α-cristobalite SiO2(101) with 4.9 single silanols per nm², reaction O-VOCl2* + H2O → O-VOCl(OH)* + HCl (co-reactant's ligand exchange; following O-H* + VOCl3 → O-VOCl2* + HCl; the grafted V is bonded to one O of the surface), 1.63 nm² cell
functional: r2SCAN+rVV10
Bader charge of the reacting V atom at the transition state: 2.21 e
Bader charge of the reacting Cl atom at the transition state: -0.60 e